Formula	Space group	System	Method	Theoretical band gap [eV]
HfTeSe	C2/m	at 6 GPa	HSE06+D3(BJ)	0.00
VNi₂	Immm	on the lattice of MoNi2	AM05	0.00